DFT results

Crystal & System & Functional & Remark & Result \\
\hline
a-InGaZnO$_4$ (cooling rate 3 K/ps) & O atom (bonded to 2 Ga and 1 Zn; 3.94 Å from the defect) at an O vacancy holding two H (charge 0; as two H on metals; the missing O was bonded to 2 In and 1 Zn; nearest metals In at 2.0 Å, In at 2.1 Å, Zn at 2.2 Å, Ga at 2.9 Å and Zn at 3.3 Å) & HSE06 on r²SCAN geometries & such values missed their lab check; a learned potential made the glass; the sign means little, as η is near 1 & ¹⁷O NMR quadrupolar coupling parameter C_Q -4.86 MHz \\
amorphous multicomponent oxide with In, Ga and Zn cations in a mole ratio of 1:1:2 & O atom (bonded to 1 In and 3 Zn; 3.68 Å from the defect) at interstitial H (charge -1; as a hydroxyl; nearest metals Zn at 2.3 Å, In at 2.5 Å, In at 2.8 Å, Zn at 2.8 Å and Ga at 3.1 Å) & HSE06 on r²SCAN geometries & such values missed their lab check; a learned potential made the glass; it may ionize in a larger cell; metals trap two of the electrons, and in HSE06 such forms are almost never as stable as charge +1; includes a lasting rearrangement of the glass; the sign means little, as η is near 1 & ¹⁷O NMR quadrupolar coupling parameter C_Q -1.50 MHz \\
In$_2$O$_3$ in the amorphous state & O atom (bonded to 4 In; 2.67 Å from the defect) at an O vacancy holding two H (charge 0; as two H on metals; the missing O was bonded to 4 In; nearest metals In at 1.8 Å, In at 2.4 Å, In at 2.5 Å, In at 3.1 Å and In at 3.7 Å) & HSE06 on r²SCAN geometries & such values missed their lab check; a learned potential made the glass & ¹⁷O NMR quadrupolar coupling parameter C_Q 4.15 MHz \\
amorphous multicomponent oxide with In, Ga and Zn cations in a mole ratio of 2:1:1 & O atom (bonded to 4 In; 2.73 Å from the defect) at an O vacancy holding one H (charge -1; as H on metal; the missing O was bonded to 3 In and 1 Zn; nearest metals Zn at 1.8 Å, In at 2.2 Å, In at 2.7 Å, In at 2.8 Å and In at 3.4 Å) & LAK on r²SCAN geometries & such values missed their lab check; a learned potential made the glass; it may ionize in a larger cell; metals trap two of the electrons, and in HSE06 such forms are almost never as stable as charge +1 & ¹⁷O NMR quadrupolar coupling parameter C_Q 3.99 MHz \\
amorphous multicomponent oxide with In, Ga and Zn cations in a mole ratio of 3:1:2 & O atom (bonded to 2 In and 2 Zn at 1.97 to 2.15 Å), melt-quench model no. 6, without defects & LAK on r²SCAN geometries & such values missed their lab check; a learned potential made the glass & ¹⁷O NMR quadrupolar coupling parameter C_Q 1.27 MHz \\
amorphous multicomponent oxide with In, Ga and Zn cations in a mole ratio of 4:1:1 & O atom (bonded to 2 In and 2 Zn at 1.89 to 2.15 Å), melt-quench model no. 3, without defects & HSE06 on r²SCAN geometries & such values missed their lab check; a learned potential made the glass & ¹⁷O NMR quadrupolar coupling parameter C_Q 3.04 MHz \\
amorphous multicomponent oxide with In, Ga and Zn cations in a mole ratio of 2:2:1 & O atom (bonded to 3 In and 1 Zn; 2.11 Å from the defect) at interstitial H (charge +1; as a hydroxyl; nearest metals In at 2.5 Å, In at 2.7 Å, In at 2.7 Å, In at 2.7 Å and Zn at 2.7 Å) & HSE06 on r²SCAN geometries & such values missed their lab check; a learned potential made the glass; includes a lasting rearrangement of the glass & ¹⁷O NMR quadrupolar coupling parameter C_Q -1.63 MHz \\
amorphous indium-gallium oxide (1:1 In:Ga) & O atom (bonded to 3 In and 1 Ga at 1.97 to 2.26 Å), melt-quench model no. 4, without defects & LAK on r²SCAN geometries & such values missed their lab check; a learned potential made the glass & ¹⁷O NMR quadrupolar coupling parameter C_Q 2.19 MHz \\
amorphous gallium-zinc oxide (1:5 Ga:Zn) & O atom (bonded to 3 Zn; to 4 Zn without the defect; 2.72 Å from the defect) at an O vacancy holding two H (charge +2; as one H on metal and a hydroxyl; the missing O was bonded to 2 Ga and 1 Zn; nearest metals Ga at 1.4 Å, Zn at 1.9 Å, Ga at 2.3 Å, Zn at 3.6 Å and Zn at 3.6 Å) & HSE06 on r²SCAN geometries & such values missed their lab check; a learned potential made the glass; includes a lasting rearrangement of the glass & ¹⁷O NMR quadrupolar coupling parameter C_Q 5.10 MHz \\
amorphous multicomponent oxide with In, Ga and Zn cations in a mole ratio of 1:1:4 & O atom (bonded to 3 Zn at 1.87 to 1.96 Å), melt-quench model no. 2, without defects & r2SCAN & such values missed their lab check; a learned potential made the glass & ¹⁷O NMR quadrupolar coupling parameter C_Q 3.21 MHz; asymmetry parameter of the nuclear quadrupole interaction 0.86 \\
amorphous multicomponent oxide with In, Ga and Zn cations in a mole ratio of 5:1:6 & O atom (bonded to 1 In and 3 Zn; 1.71 Å from the defect) at interstitial H (charge -1; as a hydroxyl; nearest metals Zn at 2.1 Å, In at 2.4 Å, Zn at 2.5 Å, Zn at 2.6 Å and Zn at 2.9 Å) & HSE06 on r²SCAN geometries & such values missed their lab check; a learned potential made the glass; the structure isn't a minimum in HSE06; it may ionize in a larger cell; metals trap two of the electrons, and in HSE06 such forms are almost never as stable as charge +1; includes a lasting rearrangement of the glass & ¹⁷O NMR quadrupolar coupling parameter C_Q 2.64 MHz \\
amorphous indium-zinc oxide (1:2 In:Zn) & O atom (bonded to 1 In and 3 Zn; 3.56 Å from the defect) at interstitial H (charge +1; as a hydroxyl; nearest metals Zn at 2.4 Å, Zn at 2.6 Å, Zn at 2.6 Å, In at 2.7 Å and Zn at 2.8 Å) & LAK on r²SCAN geometries & such values missed their lab check; a learned potential made the glass & ¹⁷O NMR quadrupolar coupling parameter C_Q 2.86 MHz \\
amorphous In-Ga-Zn oxide (In:Ga:Zn = 2:3:1) & O atom (bonded to 1 In, 1 Ga and 1 Zn; 2.84 Å from the defect) at interstitial H (charge -1; as H on metal; nearest metals Zn at 1.6 Å, Ga at 1.9 Å, Zn at 2.3 Å, Ga at 2.8 Å and Ga at 3.0 Å) & HSE06 on r²SCAN geometries & such values missed their lab check; a learned potential made the glass; usually not the lowest form at this charge & ¹⁷O NMR quadrupolar coupling parameter C_Q 4.30 MHz \\
amorphous indium-gallium oxide (3:1 In:Ga) & O atom (bonded to 3 In and 1 Ga; 2.81 Å from the defect) at an O vacancy holding one H (charge +1; as H on metal; the missing O was bonded to 1 In and 2 Ga; nearest metals Ga at 1.8 Å, Ga at 2.2 Å, In at 2.3 Å, In at 3.2 Å and Ga at 3.2 Å) & LAK on r²SCAN geometries & such values missed their lab check; a learned potential made the glass; the sign means little, as η is near 1 & ¹⁷O NMR quadrupolar coupling parameter C_Q 2.22 MHz \\
amorphous multicomponent oxide with In, Ga and Zn cations in a mole ratio of 3:1:1 & O atom (bonded to 3 In and 1 Ga; 3.20 Å from the defect) at interstitial H (charge -1; as a hydroxyl; nearest metals Ga at 2.3 Å, In at 2.5 Å, In at 2.5 Å, In at 2.8 Å and Ga at 2.9 Å) & LAK on r²SCAN geometries & such values missed their lab check; a learned potential made the glass; it may ionize in a larger cell; metals trap two of the electrons, and in HSE06 such forms are almost never as stable as charge +1; includes a lasting rearrangement of the glass & ¹⁷O NMR quadrupolar coupling parameter C_Q -3.16 MHz \\
amorphous multicomponent oxide with In, Ga and Zn cations in a mole ratio of 1:3:2 & O atom (bonded to 1 Ga and 2 Zn at 1.82 to 1.97 Å), melt-quench model no. 7, without defects & HSE06 on r²SCAN geometries & such values missed their lab check; a learned potential made the glass & ¹⁷O NMR quadrupolar coupling parameter C_Q 4.82 MHz \\
amorphous multicomponent oxide with In, Ga and Zn cations in a mole ratio of 2:1:2 & O atom (bonded to 3 In; to 3 In and 1 Ga without the defect; 3.45 Å from the defect) at an O vacancy (charge 0; the missing O was bonded to 3 In and 1 Ga; nearest metals Ga at 1.8 Å, In at 2.0 Å, In at 2.4 Å, In at 2.5 Å and Ga at 3.5 Å) & r2SCAN & such values missed their lab check; a learned potential made the glass & ¹⁷O NMR quadrupolar coupling parameter C_Q 3.95 MHz; asymmetry parameter of the nuclear quadrupole interaction 0.49 \\
amorphous multicomponent oxide with In, Ga and Zn cations in a mole ratio of 4:2:3 & O atom (bonded to 2 Ga and 1 Zn; to 2 Ga and 2 Zn without the defect; 1.96 Å from the defect) at interstitial H (charge +1; as a hydroxyl; nearest metals Ga at 2.4 Å, Zn at 2.5 Å, In at 2.5 Å, Zn at 2.7 Å and In at 2.7 Å) & r2SCAN & such values missed their lab check; a learned potential made the glass & ¹⁷O NMR quadrupolar coupling parameter C_Q 3.76 MHz; asymmetry parameter of the nuclear quadrupole interaction 0.79 \\
amorphous In-Zn oxide (In:Zn = 1:1) & O atom (bonded to 2 In and 2 Zn at 2.00 to 2.36 Å), defect-free, quenched sample 1 & r2SCAN & such values missed their lab check; a learned potential made the glass & ¹⁷O NMR quadrupolar coupling parameter C_Q -2.93 MHz; asymmetry parameter of the nuclear quadrupole interaction 0.59 \\
amorphous gallium-zinc oxide (1:2 Ga:Zn) & O atom (bonded to 1 Ga and 3 Zn; 2.61 Å from the defect) at an O vacancy holding one H (charge -1; as H on metal; the missing O was bonded to 2 Ga and 1 Zn; nearest metals Zn at 1.6 Å, Ga at 1.8 Å, Zn at 3.0 Å, Ga at 3.2 Å and Zn at 3.3 Å) & r2SCAN & such values missed their lab check; a learned potential made the glass; metals trap two of the electrons, and in HSE06 such forms are almost never as stable as charge +1 & ¹⁷O NMR quadrupolar coupling parameter C_Q 1.33 MHz; asymmetry parameter of the nuclear quadrupole interaction 0.56 \\
amorphous gallium-zinc oxide (1:1 Ga:Zn) & O atom (bonded to 1 Ga and 2 Zn; 1.52 Å from the defect) at interstitial H (charge +1; as a hydroxyl; nearest metals Ga at 2.4 Å, Ga at 2.5 Å, Ga at 2.5 Å, Zn at 2.6 Å and Zn at 2.7 Å) & r2SCAN & such values missed their lab check; a learned potential made the glass & ¹⁷O NMR quadrupolar coupling parameter C_Q 3.56 MHz; asymmetry parameter of the nuclear quadrupole interaction 0.28 \\
amorphous multicomponent oxide with In, Ga and Zn cations in a mole ratio of 10:1:1 & O atom (bonded to 4 In; 2.47 Å from the defect) at an O vacancy (charge +2; the missing O was bonded to 3 In and 1 Zn; nearest metals In at 2.5 Å, In at 2.5 Å, In at 2.6 Å, Zn at 2.7 Å and In at 3.3 Å) & HSE06 on r²SCAN geometries & such values missed their lab check; a learned potential made the glass & ¹⁷O NMR quadrupolar coupling parameter C_Q 2.91 MHz \\